We ran r2SCAN+rVV10 on a short-circuited metal-ferroelectric-metal capacitor of P4mm PbZr$_{0.5}$Ti$_{0.5}$O$_{3}$(001) with RuO$_{2}$-terminated SrRuO$_{3}$(001) as the metal (17 cation planes thick, ending in PbO, ordered alloy, cubic perovskite SrRuO3 strained to fit the film, abrupt single-domain model, at the interface that the polarization points toward) (remark: not checked against measurements) and found that its surface density of contacts between the film's Pb and the electrode's Ru is 25.2 per nm², its closest Pb(film)···Ru(electrode) contact is 3.27 angstrom, its average Pb–Ru contact length (Pb in the film, Ru in the electrode) is 3.28 angstrom, its surface density of contacts between the film's Pb and the electrode's Sr is 6.3 per nm², its closest Pb(film)···Sr(electrode) contact is 3.73 angstrom and its average Pb–Sr contact length (Pb in the film, Sr in the electrode) is 3.73 angstrom.